Computed values

Crystal  Case  Method  Remark  Quadrupole coupling C_Q of ⁶⁷Zn [MHz]  Field-gradient asymmetry η
am-InGaZnO4  Zn atom (bonded to 4 O; 3.78 Å from the defect) at an O vacancy (charge 0; the missing O was bonded to 2 In, 1 Ga and 1 Zn; nearest metals In at 1.9 Å, Zn at 2.0 Å, Ga at 2.0 Å, In at 2.1 Å and Zn at 3.3 Å)  DFT-r2SCAN  such values missed their lab check; a learned potential made the glass  29.7  0.31